{"compound": "intact H2 molecule in the interstitial space of amorphous In–Ga–Zn oxide (In/Ga/Zn = 3/1/1)", "method": "HSE06", "remark": "a learned potential made the glass; not checked against measurements", "std. dev. among sites neighboring voids of the lowest single-hop activation barrier from H2 to one metal-coordinated H plus a hydroxyl (charge 0) [eV]": 0.19, "standard deviation across sites next to voids of the minimum single-jump diffusion barrier of H2 (q = 0) [eV]": 0.56}
{"compound": "(H2)_i in a-InGaZnO4 (3 K/ps quench)", "method": "HSE06 (relaxed in HSE06)", "remark": "a learned potential made the glass; not checked against measurements", "std. dev. among sites neighboring voids of the lowest single-hop activation barrier from H2 to one metal-coordinated H plus a hydroxyl (charge 0) [eV]": 0.25, "standard deviation across sites next to voids of the minimum single-jump diffusion barrier of H2 (q = 0) [eV]": 0.38}